PET-OMAD-S+D3(BJ) (machine-learned potential) predicts that Ag3AuI4 [P3m1] has a bulk modulus of 30 GPa.
SevenNet-0 (machine-learned potential) gives LiHg5O3F5 [R3m] a bulk modulus of 50 GPa.
PET-OMAD-S (machine-learned potential) predicts that Zr₃Nb₃CN₅ [Cm] has a bulk modulus of 255 GPa.
PBEsol predicts that Al4PAs2Sb [I-42m] has a bulk modulus of 70 GPa.
LDA gives LiCu₃O₂ (lithium copper oxide) [R3̄m] a bulk modulus of 116 GPa.
SevenNet-l3i5 (machine-learned potential) predicts that PdIr₃GeSi₃ [Pm] has a bulk modulus of 164 GPa.
MACE-MPA-0 (machine-learned potential) predicts that intermetallic Ni₃Ag₂CuSn₂ [Pmm2] (remark: doubtful: it relaxed to a cell whose proportions differ from the given one's by over 8%) has a bulk modulus of 104 GPa.
PET-OMAD-S (machine-learned potential) predicts that NbC [Fm-3m] (on the lattice of HfC) has a bulk modulus of 191 GPa. When unstrained NbC (NaCl type, Fm-3m) is measured, the bulk modulus is 311 GPa.